First-principles data

1. TaTiCo5Ru (Pmm2): DFT-r2SCAN (remark: doubtful: the cell and its end members may not have kept one structure) energy of mixing from TaTiCo6 and TaTiRu6 in the Pmm2 structure 113.7 meV/atom